Calculated properties

AlFeV4 in P4/mcc, tetragonal by DFT (PBE) -> lattice parameter a 5.813 Å, unit-cell parameter c 4.900 Å